Simulation summary

According to RPBE + a wind-force scattering model, the impurity-diffusion jump of one zirconium atom into a neighboring tantalum vacancy in Ta (space group Im-3m) (2.86 Å jump with fractional vector 0.5, 0.5, 0.5) (remark: the same calculation in r2SCAN missed its lab check; its sign is often wrong in transition metals) has an electron-wind coefficient K = Z*_wind ρ for current along the jump (negative for a push along the electron flow) of 88 uOhm cm.

According to hybrid DFT (HSE06), an O vacancy with added 2 F near the interface of amorphous HfO2 on amorphous In2O3 (6.5 Å into the amorphous In2O3 from interface 1) (remark: one site in one model; not checked against measurements) has a total binding energy with respect to 2 isolated F atoms (positive = stable), with the charge state held at +1 of 8.01 eV and a total binding energy with respect to 2 isolated F atoms (positive = stable), with the charge state held at 0 of 9.47 eV.

According to DFT-PBEsol, AlN (wurtzite), Be content 12.5% and Sn content 12.5% of cation sites (stress-free, one quasi-random Al36Be6Sn6N48 cell, single domain) (remark: not checked against measurements) has an elastic stiffness C11 of 344 GPa, an elastic stiffness C12 of 126 GPa, an elastic stiffness C13 of 105 GPa, an elastic stiffness C33 of 322 GPa and an elastic stiffness C44 of 98 GPa.

According to PBEsol on HSE06 geometries, the model's 6 O atoms bonded to four Al in the amorphous Al2O3 in a stack of In-terminated InAs(001)/Al2O3 heterostructure (remark: atoms' shifts narrowly missed their lab check; one small model of the interface) has a ⟨ΔEB⟩ of O 1s (initial state, zero at the mean line inside the amorphous Al2O3) of 0.26 eV, a minimum initial-state O 1s core-level shift relative to the mean line inside the amorphous Al2O3 of -0.31 eV and a highest initial-state O 1s CLS from the average line in the interior of the amorphous Al2O3 of 0.77 eV.

According to rev-vdW-DF2, the reaction WH2Cp2* → WH2(cyclo[CCHCHCHCH])(Cp)* + H* on W(110) (remark: this method missed its lab check; it probably has a faster way to split) has a barrier height from the adsorbed reactant to the transition state of 0.75 eV and a transition-state energy referenced to the vapor-phase reactant of -4.26 eV.

According to LAK on r2SCAN geometries, an H atom (neighbours Ga at 1.55 Å (which has 3 O); nearest O at 2.79 and 2.84 Å) at an O vacancy holding one H (charge -1; as H on metal; the missing O was bonded to 1 In, 1 Ga and 2 Zn; nearest metals Ga at 1.9 Å, Zn at 2.4 Å, Zn at 2.5 Å, In at 2.9 Å and Ga at 3.4 Å) in melt-quenched amorphous InGaZnO4 (quench rate 270 K/ps) (remark: such values missed their lab check, which had only other elements; a learned potential made the glass; it may ionize in a larger cell; metals trap two of the electrons, and in HSE06 such forms are almost never as stable as charge +1) has a quadrupolar coupling C_Q(²H) of 0.083 MHz and an electric-field-gradient (EFG) asymmetry η of 0.01.

At the r2SCAN molecular dynamics level, one impact of a neutral 5 eV H atom on Si3N4 (amorphous, rearranged, with NH2 and NH) (incident along the normal, on a line that passes 1.12 Å from N 4.2 Å below the top and 0.41 Å from Si 5.2 Å below the top, slab at 0 K, depths below the host's highest atom, negative above it) (remark: one trajectory, not a mean; a learned potential made the glass) shows a depth z of the projectile 12.5 fs into the simulation of 2.89 angstrom, a depth z of the projectile 14.6 fs into the simulation of 3.51 angstrom, a depth z of the projectile 18.1 fs into the simulation of 4.22 angstrom, a depth z of the projectile 23.1 fs into the simulation of 3.73 angstrom, a depth z of the projectile 34.5 fs into the simulation of 1.89 angstrom and a depth z of the projectile 46.3 fs into the simulation of -0.43 angstrom.

According to r2SCAN + Boltzmann transport, hexagonal ReB2 (space group P63/mmc) (remark: this method missed its lab check) has an electrical resistivity due to phonon scattering at 373 K, current along a of 16.9 uOhm cm, an electron-phonon resistivity at 373 K along [001] of 4.13 uOhm cm and a directionally averaged electron-phonon resistivity at 373 K of 8.33 uOhm cm.

According to r2SCAN on r2SCAN+rVV10 geometries, one CH4 molecule in low-k organosilicate glass (SiCOH) with a 1:3 CH3:Si ratio (Si30C10O55H30 supercell) (at one cell's lowest site, centred 2.55 Å from the nearest atom of the undisturbed glass, closest contact H to H 2.41 Å) (remark: not checked against measurements; the glass is a bond-switching model) has an incorporation energy relative to the isolated gas species (negative if bound) of -0.07 eV.

At the detailed balance with unit sticking on RPBE//rev-vdW-DF2 level, cyclo[C(CH2CH3)CH2CH2CHCHCH]* on Ru(10-15) (remark: the same calculation in rev-vdW-DF2 missed its lab check on binding energies) shows a log10 of the desorption rate constant in s⁻¹ at 200 °C of 3.7, a log10 of the desorption rate constant in s⁻¹ at 300 °C of 6.3 and a log10 of the desorption rate constant in s⁻¹ at 400 °C of 8.0.

According to DFT (LDA), wurtzite ZnO with Mg on 66.7% of the cation sites ((0001) film at +1% biaxial strain, one quasi-random Mg32Zn16O48 cell) (remark: not checked against measurements) has an a of 3.261 angstrom and a lattice constant c of 4.988 angstrom.

According to r2SCAN-D4//ωB97X-D3(BJ), the F⁻ + CoF(OH)⁺ ion-pair channel of gas-phase CoF2(OH) under electron impact (remark: not checked against measurements) has a thermochemical threshold at 0 K of 10.05 eV.